Q: What does PET-OMat-S (machine-learned potential) give for Sn5Ge7 (C2, #5)?
A: The energy of formation is 0.13 eV/atom.

Q: What does GGA-PBEsol give for K4Bi3 (Cmcm, #63)?
A: The energy of formation is -0.40 eV/atom.

Task: estimate the r2SCAN+rVV10 result for Sn4S2TeSe (Pm, #6).
Answer: energy of formation -0.45 eV/atom

Q: What does PBE+D3(BJ) give for AsSb3Se2Te4 (R3m, #160)?
A: The energy of formation is -0.11 eV/atom.

Task: estimate the GGA-PBEsol result for ZnHg3SeTe3 (P4/mmm, #123).
Answer: energy of formation -0.07 eV/atom

Task: estimate the SCAN result for HfTi2MoN4 (P3m1, #156) (remark: doubtful: it includes the strain energy of another functional's geometry).
Answer: energy of formation -1.45 eV/atom

Q: What does GGA-PBEsol give for Sc2TaVO8 (I-4, #82)?
A: The energy of formation is -3.07 eV/atom.

Task: estimate the LDA result for Ga2Al2Sb3As (Amm2) (remark: doubtful: it includes the strain energy of another functional's geometry).
Answer: energy of formation -0.17 eV/atom

Q: What does LDA give for ScInGa2O6 (R3, #146) (remark: doubtful: it includes the strain energy of another functional's geometry)?
A: The energy of formation is -2.47 eV/atom.

Q: What does GGA-PBEsol give for Pb3Ti2O7 (I4/mmm)?
A: The energy of formation is -2.13 eV/atom.

Task: estimate the SCAN result for PdNiAuZn (P4222, #93) (remark: doubtful: it includes the strain energy of another functional's geometry).
Answer: energy of formation -0.20 eV/atom

Task: estimate the LDA result for SnTiS2Se2 (P2/m, #10) (remark: doubtful: it includes the strain energy of another functional's geometry).
Answer: energy of formation -0.79 eV/atom

Task: estimate the GGA-PBEsol result for Cd2SSe (R3m, #160).
Answer: energy of formation -0.58 eV/atom

Task: estimate the PET-OMat-S (machine-learned potential) result for ZrReS2Te2 (P-6m2, #187) (remark: doubtful: it includes the strain energy of another functional's geometry).
Answer: energy of formation -0.62 eV/atom

Q: What does SCAN give for BiPSe4 (Cmcm, #63) (remark: doubtful: it includes the strain energy of another functional's geometry)?
A: The energy of formation is -0.07 eV/atom.

Task: estimate the PET-OMat-S (machine-learned potential) result for Re2S3Te (P3m1, #156) (remark: doubtful: it includes the strain energy of another functional's geometry).
Answer: energy of formation -0.13 eV/atom

Q: What does PET-OMat-S (machine-learned potential) give for NbWSe2S2 (P3m1, #156) (remark: doubtful: it includes the strain energy of another functional's geometry)?
A: The energy of formation is -0.77 eV/atom.

Q: What does PET-OMat-S (machine-learned potential) give for Ba3SeTe2 (P-6m2) (P-6m2 order with 19% unlike pairs)?
A: The energy of formation is -1.83 eV/atom.

Q: What does MACE-MPA-0 (machine-learned potential) give for FeRu3Zn2Ge2 (I4mm)?
A: The energy of formation is -0.08 eV/atom.

Task: estimate the optB88-vdW result for LaScHf2O7 (C2, #5) (remark: doubtful: it includes the strain energy of another functional's geometry).
Answer: energy of formation -3.73 eV/atom

Q: What does GGA-PBEsol give for Co6TiSiGe5 (P6mm, #183)?
A: The energy of formation is -0.40 eV/atom.

Task: estimate the GGA-PBE result for Ge2GaSb3Te4Se4 (Cm) (remark: doubtful: it includes the strain energy of another functional's geometry).
Answer: energy of formation -0.06 eV/atom

Task: estimate the PET-MAD-S 1.6+D3(BJ) (machine-learned potential) result for Cu2Al2S3Se (C2, #5).
Answer: energy of formation -0.95 eV/atom

Q: What does GGA-PBE give for Zr4Nb2CN5 (Pm, #6) (remark: doubtful: it includes the strain energy of another functional's geometry)?
A: The energy of formation is -1.38 eV/atom.